DFT results

## orthorhombic CrMo2Fe6Si3 (space group No. 71)
PBEsol results
DOS within ~0.4 eV of E_F: 0.912 states/eV per atom
spin polarization P close to the Fermi level: 68.25 %
highest Gamma-point phonon wavenumber of the calculated cell: 382.0 cm^-1
largest local spin magnetic moment μ_spin: 1.506 Bohr magnetons

## orthorhombic Sc4PAs3 (space group No. 65), uniaxial strain ∥ [010]: +3%
PBEsol results
remark: without LO-TO splitting
highest Γ-point phonon frequency: 302 cm^-1